Within PET-OMat-S (machine-learned potential), Ta3MoAu2 (Amm2) is found to have an elastic Debye temperature of 244.8 K. Within DFT (r2SCAN), Zn2SnSiAs4 (I-4) is found to have a formation energy of -0.3 eV per atom. Within DFT (r2SCAN), BaCaIr2Ge6 (Amm2) (P = 9 GPa) is found to have a volume of 19 Å³ per atom. Within hybrid DFT (HSE06), AlN (F-43m) is found to have a lattice constant a of 4.365 Å, a density of 3.273 g/cm³, a mean distance to the nearest neighbour of 1.890 Å, a shortest distance from N to its first shell of neighbours of 1.890 Å and a longest distance from N to its first shell of neighbours of 1.890 Å. As measured, AlN (F-43m) has a = 4.38 Å (zincblende, metastable polytype). As measured, AlN (hexagonal, P63mc) has a density of 3.26 g/cm³ (theoretical). MgZrIrCo (F-43m) (ε_biax = -1.5% in the (110) plane) was studied in hybrid DFT (HSE06), where its density of states within about 0.2 eV of the Fermi level equals 0.092 states/eV per atom, its energy relative to the unstrained cell equals 7.972 meV/atom and its mean in-plane stress, positive in tension equals -5.671 GPa. Ta2Rh2In (I4/mmm) was studied in DFT (r2SCAN), where its lattice constant a equals 3.136 Å, its lattice constant c equals 17.16 Å, its density equals 13.43 g/cm³ and its mean distance to the nearest neighbour equals 2.717 Å. V3Mo (P4/mmm) was studied in PBEsol+DMFT, where its largest lasting moment of a d shell in the paramagnet equals 0.403 μB, its largest instantaneous moment of a d shell equals 1.924 μB and its mass enhancement of the quasiparticles equals 1.298. Within DFT (r2SCAN), BaSr3Mg2P4 (Cm) is found to have a hole mass (harmonic mean over directions) of 0.607 m_e, a highest zone-centre vibration of the computed cell of 316.6 cm⁻¹ and an energy of mixing from Ba2MgP2 and Sr2MgP2 in the Cmc21 structure of 18.11 meV/atom. hexagonal ZrO (+1.6% strain applied along the [1-100] axis) was studied in optPBE-vdW, where its density of states within about 0.2 eV of the Fermi level equals 0.052 states/eV per atom, its energy relative to the unstrained cell equals 2.753 meV/atom and its uniaxial stress, positive in tension equals 4.216 GPa. Within DFT (PBEsol), Hf4N3O (Cmmm) is found to have a phonon-limited resistivity at 300 K of 23 μΩ cm. Within WC, MnAu4 (I4/m) (on the lattice of TiAu4) is found to have a magnetic moment of 0.8 μB per atom. As measured, unstrained MnAu4 (I4/m) has a saturation moment per atom of 0.83 μB (macroscopic magnetization). Ca3Mg (P-6m2) was studied in hybrid DFT (HSE06), where its formation energy equals 0.1 eV per atom.